Simulation summary

Crystal & Case & Functional & Remark & Binding energy (positive if bound) relative to interstitial H 3.2 Å into the amorphous SiO2 (Fermi level at the CBM of monoclinic HfO2) [eV] \\
\hline
O vacancy plus H close to the interface between monoclinic-phase HfO2(001) and amorphous SiO2 & z = 0.6 Å into amorphous SiO2, with z = 0 at interface 1 & HSE06 & one site in one model; its rebonding leaves an atom further out short of a bond; not checked against measurements & 0.69 \\